Crystal  Space group  System  Method  Remark  Result  observed
Ge2 O8 Si1 Sn1  P-1, no. 2  -  SevenNet-0 (machine-learned potential)  -  volume per atom 10.0 Å3/atom  -
pyrite copper disulfide (001)  -  8.7 Å thin film  PBE  -  mean nearest-neighbor separation 2.165 angstrom; vertical distance between the film's topmost and bottommost nuclei 7.082 angstrom; shortest interatomic distance 2.040 angstrom  -
Na2 Nb1 O6 Ta1  R-3, no. 148  neutral Na-on-Nb antisite, 40 atoms per supercell, pure elements as reference  PBEsol  doubtful: it includes the strain energy of another functional's geometry  E<sub>form</sub> 13.44 eV  -
Li1 Pt1 (11-20)  P-6m2, no. 187  4.1 Å thin film  PBE  -  surface formation energy 1.52 J/m²  -
Mg2CdZn2O5  R3m  Fe substituting for Zn (site 2 of 2), 16.7% Fe  r²SCAN  doubtful: the k-mesh, or the interpolation on it, may be too coarse  average distance from the dopant site to its 4 nearest neighbors 1.950 angstrom  -
As1 B6 Ga1  C2, no. 5  neutral O interstitial defect, supercell size: 32 atoms  PBE  doubtful: the average over energy may be far from the value at the Fermi level itself, and can even change the other way  electronic density of states near the Fermi level (within about 0.4 eV) 0.085 states/eV per atom  -
Ge1 Se2 Sn1  Pmc2<sub>1</sub>, no. 26  neutral Ge-on-Sn antisite, 32 atoms per supercell, pure elements as reference  SevenNet-0 (machine-learned potential)  doubtful: it includes the strain energy of another functional's geometry  E<sub>form</sub> 0.45 eV  -
tetragonal TlSe  I4/mcm  (101) surface, 10.8 Å film  r²SCAN  -  surface formation energy 0.36 J/m²  -
tellurium (Te)  -  (0001) slab, ~14 Å thick, outermost Te replaced by S  PBE  doubtful  mean nearest-neighbor separation 2.597 angstrom; shortest interatomic distance between a substituted site and the remainder of the film 2.362 angstrom  -
brannerite-type thorium titanate (010)  -  5.7 Å thin film  r²SCAN  -  ionization potential (IP) 6.26 eV  -
γ-gallium selenide  R3m, no. 160  two-dimensional crystal, 2L  optB88-vdW  -  electron affinity 4.26 eV  GaSe (phase not stated): electron affinity 3.35 eV
MnP-type palladium monogermanide (001)  -  6.2 Å thin film  PBEsol  -  work function φ 4.45 eV  -